(0 0 1) YFeF6 surface [Fm-3m, cubic], 8.2 Å thick by r²SCAN → E_surf 0.6 J/m^2
Rh2Pd [I4/mmm], (100) surface, 6.7 Å film by HSE06 (remark: doubtful: it includes the strain energy of another functional's geometry) → E_surf 2.2 J/m^2
(3 1 1) VPt3 surface [Pm-3m, cubic], 5.8 Å thick by PBEsol → E_surf 2.4 J/m^2
BaBiBO4 [C2/m], (001) surface, 12.8 Å film by HSE06 → E_surf 0.2 J/m^2
Zr2ZnN [Cmcm], (001) surface, 8.8 Å film by PBEsol → E_surf 1.8 J/m^2
AuSn [P4/mmm], (110) surface, 19.5 Å film by r²SCAN → E_surf 0.4 J/m^2
(1 1 0) Ru2NiGeSi2 surface [P4/mmm, tetragonal], 6.3 Å thick by r²SCAN → E_surf 1.1 J/m^2
MgZr5Zn4 [P4/mmm], (101) surface, 9.7 Å film by PBEsol → E_surf 1.8 J/m^2